compound & symmetry & case & functional & ionization energy [eV] \\
\hline
Ga2NAs & R3m, #160 & (11-20) facet, 3.6 Å thin film & DFT (PBEsol) & 5.49 \\
Ag2CO3 & P21/m, #11 & (001) facet, 14.8 Å thin film & DFT (r2SCAN) & 6.48 \\
ordered PbS0.5Se0.5 & R-3m, #166 & (11-20) facet, 8.6 Å thin film & DFT (LDA) & 4.84 \\
α-Bi2O3 & P21/c, #14 & (010) facet, 4.0 Å thin film & rSCAN & 5.57 \\